DFT results

We ran r²SCAN+rVV10 on Y2AgBi4 (P-4m2) and found that its interband contribution to ε2 at 0.5 eV is 60, its interband contribution to ε2 at 0.75 eV is 32, its interband contribution to ε2 at 1 eV is 25, its interband contribution to ε2 at 1.25 eV is 20, its interband contribution to ε2 at 1.5 eV is 13 and its interband contribution to ε2 at 2 eV is 13.

We ran r2SCAN on hexagonal copper(II) selenide and found that its real part of the relative permittivity at 633 nm is 7.2 and its Im(ε) at 633 nm is 7.1.

When MnAl2Te4 (Fd-3m) is calculated with r²SCAN+rVV10, the shortest Mn–Te bond length is 2.70 Å and the shortest Al–Te bond length is 2.80 Å.

When Hf11N12 (P-1) is calculated with r2SCAN, the plasma energy ħω_p is 4.91 eV, the vF,rms is 6.97 ×10⁵ m/s, the resistivity–mean free path product (ρλ) is 15.3 ×10⁻¹⁶ Ω m², the lowest free-carrier plasma energy is 3.83 eV, the largest principal plasma frequency is 5.49 eV and the figure of merit ρλ along the optimal transport axis is 12.6 ×10⁻¹⁶ Ω m².

We ran HSE06 on K2SeS2O6 (P2_1/c) and found that its theoretical lowest direct bandgap is 4.41 eV and its theoretical Eg^SOC is 4.41 eV.

We ran r2SCAN on BaMgPdAg (R3m) and found that its free-carrier plasma energy without interband screening is 4.22 eV, its lowest unscreened intraband plasma energy over electric-field directions is 3.01 eV, its first (lowest) plasmon energy is 6.65 eV, its plasmonic quality factor −ε1/ε2 at 633 nm is 0.92, its solar absorptance of an opaque sample is 38 % and its VLT (10 nm film) is 50 %.

We ran r2SCAN on HfSnMoO6 (P4_2nm) and found that its electron eff. mass (ab plane) is 7.0 m0 and its electron effective mass along [001] is 30 m0.

We ran r2SCAN on palladium(II) selenide (P4_2/mmc) and found that its ΔEf is -0.35 eV/atom.

When LiPb2InI6 (R3) is calculated with r²SCAN+rVV10, the Bader volume averaged over Li sites is 4.3 Å3, the Bader volume averaged over Pb sites is 27.1 Å3, the Bader volume averaged over In sites is 31.1 Å3 and the Bader volume averaged over I sites is 51.4 Å3.

We ran r2SCAN on Ag3ClF3 (P-1) and found that its mean atomic volume is 17.0 Å^3/atom.

When Sr6RhIr (Amm2) is calculated with r²SCAN+rVV10, the theoretical band gap Eg is 0.00 eV.

We ran r²SCAN+rVV10 on RbAg3Br4 (I-42m) and found that its electron eff. mass (ab plane) is 0.22 m0 and its electron effective mass along [001] is 0.43 m0.

When CuZnI3 (P-1) is calculated with r²SCAN+rVV10, the absolute value of the nuclear quadrupole coupling constant of zinc is 11.2 MHz and the highest zero-field quadrupole resonance frequency of the Zn nuclei is 3.35 MHz.

When ScAgZnSn (Pmmm) is calculated with r2SCAN, the interband contribution to ε2 at 3 eV is 12 and the interband contribution to ε2 at 5 eV is 8.3.

We ran r2SCAN on Ni5IrZn6 (Cmmm) and found that its L* value is 81, its CIE a* is -2, its CIE 1976 b* coordinate is 8 and its CIELAB chroma C* is 8.

We ran r2SCAN on BiSc2SbO8 (Cmmm) and found that its B/G is 2.01, its longitudinal sound velocity is 6.96 km s⁻¹, its shear wave velocity is 3.81 km s⁻¹, its mean sound speed is 4.24 km s⁻¹, its Debye temp. is 546 K and its amorphous limit of the lattice thermal conductivity is 1.5 W/(m K).